Calculated properties

G0W0@ωB97X-D3(BJ)//ωB97X-D3(BJ) gives gaseous W(NMe2) (name: (dimethylamido)tungsten) (remark: not checked against measurements) a vertical ionization energy from occupied level 1 (counted from the HOMO, degenerate levels as one) of 6.0 eV, a vertical ionization energy from occupied level 2 (counted from the HOMO, degenerate levels as one) of 7.4 eV, a vertical ionization energy from occupied level 3 (counted from the HOMO, degenerate levels as one) of 7.6 eV, a vertical ionization energy from occupied level 4 (counted from the HOMO, degenerate levels as one) of 7.6 eV, a vertical ionization energy from occupied level 5 (counted from the HOMO, degenerate levels as one) of 9.7 eV and a vertical ionization energy from occupied level 6 (counted from the HOMO, degenerate levels as one) of 12.6 eV. G0W0@ωB97X-D3(BJ)//ωB97X-D3(BJ) gives gaseous SiF2(OH)2 (name: difluorodihydroxysilane) a vertical ionization energy from occupied level 1 (counted from the HOMO, degenerate levels as one) of 13.5 eV, a vertical ionization energy from occupied level 2 (counted from the HOMO, degenerate levels as one) of 14.5 eV, a vertical ionization energy from occupied level 3 (counted from the HOMO, degenerate levels as one) of 15.8 eV, a vertical ionization energy from occupied level 4 (counted from the HOMO, degenerate levels as one) of 16.2 eV, a vertical ionization energy from occupied level 5 (counted from the HOMO, degenerate levels as one) of 16.7 eV and a vertical ionization energy from occupied level 6 (counted from the HOMO, degenerate levels as one) of 18.0 eV. G0W0@ωB97X-D3(BJ)//ωB97X-D3(BJ) predicts that gaseous AlO(OH) (name: hydroxooxoaluminium) has a vertical ionization energy from occupied level 1 (counted from the HOMO, degenerate levels as one) of 10.1 eV. G0W0@ωB97X-D3(BJ)//ωB97X-D3(BJ) gives gaseous SiHClBr (name: bromochlorosilyl radical) (remark: not checked against measurements) a vertical ionization energy from occupied level 1 (counted from the HOMO, degenerate levels as one) of 9.1 eV, a vertical ionization energy from occupied level 2 (counted from the HOMO, degenerate levels as one) of 11.3 eV, a vertical ionization energy from occupied level 3 (counted from the HOMO, degenerate levels as one) of 11.7 eV, a vertical ionization energy from occupied level 4 (counted from the HOMO, degenerate levels as one) of 12.2 eV, a vertical ionization energy from occupied level 5 (counted from the HOMO, degenerate levels as one) of 12.8 eV and a vertical ionization energy from occupied level 6 (counted from the HOMO, degenerate levels as one) of 13.2 eV. G0W0@ωB97X-D3(BJ)//ωB97X-D3(BJ) predicts that gaseous SbMe2(iPr) (name: isopropyldimethylantimony) has a vertical ionization energy from occupied level 1 (counted from the HOMO, degenerate levels as one) of 8.4 eV. G0W0@ωB97X-D3(BJ)//ωB97X-D3(BJ) gives gaseous GeEt3Cl (name: chlorotriethylgermane) a vertical ionization energy from occupied level 1 (counted from the HOMO, degenerate levels as one) of 10.1 eV, a vertical ionization energy from occupied level 2 (counted from the HOMO, degenerate levels as one) of 11.4 eV, a vertical ionization energy from occupied level 3 (counted from the HOMO, degenerate levels as one) of 11.7 eV, a vertical ionization energy from occupied level 4 (counted from the HOMO, degenerate levels as one) of 12.7 eV, a vertical ionization energy from occupied level 5 (counted from the HOMO, degenerate levels as one) of 13.0 eV and a vertical ionization energy from occupied level 6 (counted from the HOMO, degenerate levels as one) of 13.2 eV. G0W0@ωB97X-D3(BJ)//ωB97X-D3(BJ) gives gaseous Si(vinyl)Cl (name: chloro(vinyl)silicon) a vertical ionization energy from occupied level 1 (counted from the HOMO, degenerate levels as one) of 9.1 eV, a vertical ionization energy from occupied level 2 (counted from the HOMO, degenerate levels as one) of 11.0 eV, a vertical ionization energy from occupied level 3 (counted from the HOMO, degenerate levels as one) of 11.9 eV, a vertical ionization energy from occupied level 4 (counted from the HOMO, degenerate levels as one) of 12.2 eV, a vertical ionization energy from occupied level 5 (counted from the HOMO, degenerate levels as one) of 12.6 eV and a vertical ionization energy from occupied level 6 (counted from the HOMO, degenerate levels as one) of 14.4 eV. G0W0@ωB97X-D3(BJ)//ωB97X-D3(BJ) predicts that gaseous HMe-amd (name: N,N'-dimethylacetamidine) has a vertical ionization energy from occupied level 1 (counted from the HOMO, degenerate levels as one) of 8.5 eV, a vertical ionization energy from occupied level 2 (counted from the HOMO, degenerate levels as one) of 9.1 eV, a vertical ionization energy from occupied level 3 (counted from the HOMO, degenerate levels as one) of 11.4 eV, a vertical ionization energy from occupied level 4 (counted from the HOMO, degenerate levels as one) of 13.3 eV, a vertical ionization energy from occupied level 5 (counted from the HOMO, degenerate levels as one) of 13.8 eV and a vertical ionization energy from occupied level 6 (counted from the HOMO, degenerate levels as one) of 14.1 eV. G0W0@ωB97X-D3(BJ)//ωB97X-D3(BJ) gives gaseous Ta(NtBu)Br2 (name: dibromo(tert-butylimido)tantalum) (remark: not checked against measurements) a vertical ionization energy from occupied level 1 (counted from the HOMO, degenerate levels as one) of 8.1 eV, a vertical ionization energy from occupied level 2 (counted from the HOMO, degenerate levels as one) of 9.5 eV, a vertical ionization energy from occupied level 3 (counted from the HOMO, degenerate levels as one) of 10.0 eV, a vertical ionization energy from occupied level 4 (counted from the HOMO, degenerate levels as one) of 11.1 eV, a vertical ionization energy from occupied level 5 (counted from the HOMO, degenerate levels as one) of 11.3 eV and a vertical ionization energy from occupied level 6 (counted from the HOMO, degenerate levels as one) of 12.1 eV. G0W0@ωB97X-D3(BJ)//ωB97X-D3(BJ) predicts that gaseous SbH2(vinyl) (name: dihydrido(vinyl)antimony) has a vertical ionization energy from occupied level 1 (counted from the HOMO, degenerate levels as one) of 9.4 eV. G0W0@ωB97X-D3(BJ)//ωB97X-D3(BJ) gives gaseous Fe(CO)3(SMe2) (name: tricarbonyl(dimethyl sulfide)iron) (remark: not checked against measurements; a ground state's spin is unsure) a vertical ionization energy from occupied level 1 (counted from the HOMO, degenerate levels as one) of 6.8 eV, a vertical ionization energy from occupied level 2 (counted from the HOMO, degenerate levels as one) of 7.1 eV, a vertical ionization energy from occupied level 3 (counted from the HOMO, degenerate levels as one) of 7.5 eV, a vertical ionization energy from occupied level 4 (counted from the HOMO, degenerate levels as one) of 7.9 eV, a vertical ionization energy from occupied level 5 (counted from the HOMO, degenerate levels as one) of 8.4 eV and a vertical ionization energy from occupied level 6 (counted from the HOMO, degenerate levels as one) of 10.5 eV. G0W0@ωB97X-D3(BJ)//ωB97X-D3(BJ) predicts that gaseous SiCl3(SH) (name: trichloro(sulfanyl)silane) has a vertical ionization energy from occupied level 1 (counted from the HOMO, degenerate levels as one) of 10.6 eV, a vertical ionization energy from occupied level 2 (counted from the HOMO, degenerate levels as one) of 12.0 eV, a vertical ionization energy from occupied level 3 (counted from the HOMO, degenerate levels as one) of 12.4 eV, a vertical ionization energy from occupied level 4 (counted from the HOMO, degenerate levels as one) of 13.1 eV, a vertical ionization energy from occupied level 5 (counted from the HOMO, degenerate levels as one) of 13.9 eV and a vertical ionization energy from occupied level 6 (counted from the HOMO, degenerate levels as one) of 14.9 eV.